First-principles data

Task: estimate the PBEsol result for the band of the torsion of OH bonded to Ge (one mode per cell) at the reacting site after the step O-H* + HfCl4 → O-HfCl3* + HCl on OH/H-terminated Ge(100)-(2×1) (one of each per dimer, all OH on the same side of the dimer row) (cell area 1.3 nm²) (remark: not checked against measurements; the product may have lower forms).
Answer: infrared intensity (per cell, field normal to the surface) 0.0 km/mol

Q: What does r2SCAN+rVV10 give for a full inhibitor layer of (diethylamino)trimethylsilane (bound by SiMe3(NEt2) + H* → SiC3H9* + C4H11N) on a-SiO2 (4.1 OH/nm²) (A = 1.45 nm², θ = 2.8 molecules nm⁻²) (remark: one patch of a glass that a learned potential made; the slab has a lower form)?
A: The mean length of the Si-O bonds to the surface is 1.67 Å, the mean Bader charge of a molecule's largest adsorbed fragment is 0.87 e and the change in the cell's dipole moment from the uninhibited surface (positive if its positive end points outward) is 0.54 e Å.

Q: What does HSE06-D3(BJ)//r2SCAN+rVV10 give for the reaction GeH3SiH3(g) → GeH2SiH3* + H* (dissociative adsorption) at two bonded surface atoms (bare Si and bare Si) on otherwise H-terminated Si(110) (1.25 nm² supercell) (remark: its k-points omit Γ, so the gap may be too wide)?
A: The calculated gap of the thin slab with its surface states (before the step) is 1.40 eV, the highest occupied level of the slab (before the step, relative to vacuum) is -5.35 eV, the lowest unoccupied level of the slab (before the step, relative to vacuum) is -3.95 eV, the calculated gap of the thin slab with its surface states (at the transition state) is 1.45 eV and the calculated gap of the thin slab with its surface states (with the products adsorbed) is 2.49 eV.

Task: estimate the rev-vdW-DF2 on r2SCAN+rVV10 geometries result for one HCl molecule in hydrogenated a-SiCN containing 21 atom % H (Si46N32C26H28 supercell) (passing through a ring of 11 Si, 5 C and 6 N at one cell's bottleneck, centered 1.77 Å from the nearest atom of the glass before gas insertion, closest approach H to H 1.42 Å) (remark: not checked against measurements; the glass is a bond-switching model; for the intact gas, which may also react with the glass; counted from a lower form of the glass).
Answer: barrier to diffusion (highest point of the easiest path through the glass, relative to the lowest site) 1.55 eV

Q: What does rev-vdW-DF2 give for the formation of SiI* and iPr-amd* from SiIN(C(CH3)(NCH(CH3)2))(CH(CH3)2)* on the CoSi(100) surface terminated by Co and Si atoms (iPr-amd: N,N'-diisopropylacetamidinate) (remark: this method missed its lab check; no saddle, as the path falls straight to the products)?
A: The energy of the proposed path's top above the adsorbed reactant is 0.08 eV.

Task: estimate the r2SCAN+rVV10 result for the reaction O-H* + Ti(NMe2)4 → O-Ti(NMe2)3* + HNMe2 (Ti(NMe2)4 = tetrakis(dimethylamido)titanium) at a full inhibitor layer of bis(dimethylamino)dimethylsilane (bound by SiMe2(NMe2)2 + H* → SiC4H12N* + C2H7N; 2.0 per nm²), less one molecule per cell, on amorphous TiO2 with 4.1 OH per nm² (1.46 nm² cell) (remark: not checked against measurements; one patch of a glass that a learned potential made).
Answer: reaction energy (from the separated reactants to the adsorbed products) -1.66 eV and reaction energy (from the separated reactants to the separated products) -1.04 eV

Task: estimate the RPBE//rev-vdW-DF2 result for CH3N(CH)NH* dissociation to CH3N(CH)N* + H* at the (111) surface of platinum (remark: not checked against measurements).
Answer: reaction energy (each species adsorbed separately) 0.14 eV

Q: What does B2GP-PLYP-D3(BJ)//ωB97X-D3(BJ) give for the gas-phase DEA reaction SiCl2(OH2) + e⁻ → SiCl(OH2) + Cl⁻ (remark: not checked against measurements)?
A: The thermochemical threshold energy at 0 K is 0.90 eV.

Q: What does PBEsol ΔSCF on r2SCAN+rVV10 geometries give for a surface N atom (bonded to 2 H and Al, and to Ga of the adsorbate; accepting 2 H bonds from N, donating 2 H bonds to N; 0.1 Å above the adsorbate-free surface's top heavy atom) beside intact adsorbed GaMe3 on AlN(0001) with 0.75 ML NH2 and 0.25 ML NH3 together capping every top Al atom (at a coverage of 1.00/nm²) (remark: its lab check passed, but had no case like this; the slab has an unscreened polarization field; the slab's own field lowers the top's lines by roughly 0.55 eV against the substrate's)?
A: The core-level N 1s binding energy (from the vacuum level of the adsorbate-free surface, calibrated to one measured line) is 401.73 eV and the core-level N 1s binding-energy shift (relative to the substrate's own line) is 0.89 eV.

Q: What does ωB97X-D3(BJ) give for gaseous BMe3(NH3) (name: amminetrimethylboron)?
A: The Hirshfeld charge on the B atom is 0.06 e, the Hirshfeld charge on each methyl ligand is -0.15 e and the Hirshfeld charge on the ammine ligand is 0.39 e.

Task: estimate the RPBE//rev-vdW-DF2 result for splitting of SiH(CH3)2* into co-products SiHCH3* and CH3* on the (110) face of tungsten.
Answer: activation barrier from the adsorbed reactant 0.32 eV

Q: What does r2SCAN+rVV10 give for gallium-doped ZrO2 in the polar Pca2_1 phase, Ga on 6.25% of cation sites with compensating V_O on 1.56% of O sites (no applied stress, one SQS realization with cell contents Zr30Ga2O63)?
A: The mean Bader charge of Ga is 2.01 e, the mean Bader charge of Zr is 2.69 e and the mean Bader charge of O is -1.34 e.